Calculations on thermal ALD of Al3Ti on Al-terminated Al3Ti(110) from Ti(CH3)2Cp2, then Al(N(CH3)2)3, then H2 (doses: 10 Pa for 2 s then 100 Pa for 10 s then 100 Pa for 10 s, with 5 s purges) with a mean-field microkinetic model on r2SCAN+rVV10//rev-vdW-DF2 (worse than guessing on published processes) (remark: this model missed its lab check; the model has no sink for the precursor's carbon, so any that stays limits growth; saturation is unsure, as dense layers rebuild the surface; the cycles deposit an excess of the co-reactant's metal, with solid AlN favoured) yield a net Al growth per cycle (300 °C) of 2.7 atoms/nm² and a net Ti growth per cycle (300 °C) of 0.00 atoms/nm².
Calculations on thermal ALD of NiAl on Al/Ni-terminated NiAl(110) from Ni(EtCp)2, then Al(C2H5)3 (doses: 10 Pa for 2 s then 100 Pa for 10 s, with 5 s purges) with a mean-field microkinetic model on rev-vdW-DF2 (worse than guessing on published processes) (remark: this model missed its lab check; growth from the precursor alone may be false; the model has no sink for the precursor's carbon, so any that stays limits growth; no growth of NiAl, with solid C favoured; that may be false, as this functional puts deposition too far uphill) yield a net Al growth per cycle (100 °C) of 0.00 atoms/nm² and a net Ni growth per cycle (100 °C) of 0.00 atoms/nm².
Calculations on the Co(acac)2/Al(CH$_{3}$)$_{2}$Cl/H$_{2}$ thermal ALD process for CoAl on Al/Co-terminated CoAl(110) (doses: 10 Pa for 2 s then 100 Pa for 10 s then 100 Pa for 10 s, with 5 s purges, acac: acetylacetonate) with a mean-field microkinetic model on optB88-vdW//rev-vdW-DF2 (worse than guessing on published processes) (remark: this model missed its lab check; the model has no sink for the precursor's carbon, so any that stays limits growth; no growth of CoAl, with solid Al2O3 favoured; that may be false, as this functional puts deposition too far uphill; not yet steady) yield a net Al growth per cycle (100 °C) of 0.16 atoms/nm², a net Co growth per cycle (100 °C) of 0.00 atoms/nm², a net Al growth per cycle (300 °C) of 0.048 atoms/nm² and a net Co growth per cycle (300 °C) of 0.048 atoms/nm².
Calculations on thermal ALD of IrAl on Al/Ir-terminated IrAl(110) from Ir(acac)(CO)2, then Al(CH3)3 (doses: 10 Pa for 2 s then 100 Pa for 10 s, with 5 s purges, acac: acetylacetonate) with a mean-field microkinetic model on rev-vdW-DF2 (worse than guessing on published processes) (remark: this model missed its lab check; growth from the precursor alone may be false; the model has no sink for the precursor's carbon, so any that stays limits growth; the cycles deposit an excess of the co-reactant's metal, with solid C favoured; the co-reactant alone keeps depositing its own metal) yield a net Al growth per cycle (400 °C) of 32 atoms/nm² and a net Ir growth per cycle (400 °C) of 0.00 atoms/nm².
With a mean-field microkinetic model on optB88-vdW//rev-vdW-DF2 (worse than guessing on published processes), we obtain for thermal ALD of RuAl on Al-terminated RuAl(100) from Ru(C6H6)(chd), then AlCl3, then H2 (doses: 10 Pa for 2 s then 100 Pa for 10 s then 100 Pa for 10 s, with 5 s purges, chd: 1,3-cyclohexadiene) (remark: this model missed its lab check; growth from the precursor alone may be false; the model has no sink for the precursor's carbon, so any that stays limits growth; self-limited growth, off the film's composition, with solid C favoured) a net Al growth per cycle (400 °C) of 0.097 atoms/nm² and a net Ru growth per cycle (400 °C) of 0.58 atoms/nm².
Calculations on thermal ALD of Al3Sc on Al/Sc-terminated Al3Sc(111) from ScCp3, then Al(N(CH3)2)3, then H2 (doses: 10 Pa for 2 s then 100 Pa for 10 s then 100 Pa for 10 s, with 5 s purges) with a mean-field microkinetic model on optB88-vdW//rev-vdW-DF2 (worse than guessing on published processes) (remark: this model missed its lab check; the precursor already loosens a ligand as it lands; the model has no sink for the precursor's carbon, so any that stays limits growth; saturation is unsure, as dense layers rebuild the surface; no growth of Al3Sc, with solid ScN favoured; that may be false, as this functional puts deposition too far uphill) yield a net Al growth per cycle (100 °C) of 0.00 atoms/nm², a net Sc growth per cycle (100 °C) of 0.00 atoms/nm², a net Al growth per cycle (200 °C) of 0.00 atoms/nm² and a net Sc growth per cycle (200 °C) of 0.00 atoms/nm².
With a mean-field microkinetic model on RPBE//rev-vdW-DF2 (worse than guessing on published processes), we obtain for thermal ALD of Al3Ta on Al-terminated Al3Ta(110) from Ta(CH3)3Cl2, then Al(CH3)3 (doses: 10 Pa for 2 s then 100 Pa for 10 s, with 5 s purges) (remark: this model missed its lab check; growth from the precursor alone may be false; the model has no sink for the precursor's carbon, so any that stays limits growth; saturation is unsure, as dense layers rebuild the surface; the cycles deposit an excess of the co-reactant's metal; the co-reactant alone keeps depositing its own metal) a net Al growth per cycle (400 °C) of 10 atoms/nm² and a net Ta growth per cycle (400 °C) of 0.00 atoms/nm².
With a mean-field microkinetic model on rev-vdW-DF2 (worse than guessing on published processes), we obtain for thermal ALD of CuAl2 on Al-terminated θ-CuAl2(001) from [CuI]3, then Al(C2H5)3 (doses: 10 Pa for 2 s then 100 Pa for 10 s, with 5 s purges) (remark: this model missed its lab check; growth from the precursor alone may be false; saturation is unsure, as dense layers rebuild the surface; unlimited, CVD-like growth from an endless supply of gas, off the film's composition, with solid C favoured) a net Al growth per cycle (300 °C) of 120 atoms/nm² and a net Cu growth per cycle (300 °C) of 230 atoms/nm².
With a mean-field microkinetic model on optB88-vdW//rev-vdW-DF2 (worse than guessing on published processes), we obtain for the Ti(C$_{6}$H$_{6}$)$_{2}$/Al(CH$_{3}$)$_{2}$Cl/H$_{2}$ thermal ALD process for TiAl on Al-terminated γ-TiAl(110) (doses: 10 Pa for 2 s then 100 Pa for 10 s then 100 Pa for 10 s, with 5 s purges) (remark: this model missed its lab check; the model has no sink for the precursor's carbon, so any that stays limits growth; saturation is unsure, as dense layers rebuild the surface; no growth of TiAl, with solid TiC favoured; that may be false, as this functional puts deposition too far uphill; not yet steady; the lack of growth may be false, as a ligand can't leave in the model) a net Al growth per cycle (100 °C) of 0.0053 atoms/nm², a net Ti growth per cycle (100 °C) of 0.00 atoms/nm², a net Al growth per cycle (200 °C) of 0.00 atoms/nm² and a net Ti growth per cycle (200 °C) of 0.00 atoms/nm².
Calculations on thermal atomic layer deposition of RhAl from Rh(CH$_{2}$CHCH$_{2}$)(CO)$_{2}$ followed by Al(C$_{2}$H$_{5}$)$_{3}$ on the mixed Al/Rh-terminated RhAl(110) surface (doses: 10 Pa for 2 s then 100 Pa for 10 s, with 5 s purges) with a mean-field microkinetic model on RPBE//rev-vdW-DF2 (worse than guessing on published processes) (remark: this model missed its lab check; the model has no sink for the precursor's carbon, so any that stays limits growth; no growth of RhAl, with solid C favoured; that may be false, as this functional puts deposition too far uphill) yield a net Al growth per cycle (100 °C) of 0.00 atoms/nm², a net Rh growth per cycle (100 °C) of 0.00 atoms/nm², a net Al growth per cycle (200 °C) of 0.00 atoms/nm², a net Rh growth per cycle (200 °C) of 0.00 atoms/nm², a net Al growth per cycle (300 °C) of 0.00 atoms/nm² and a net Rh growth per cycle (300 °C) of 0.00 atoms/nm².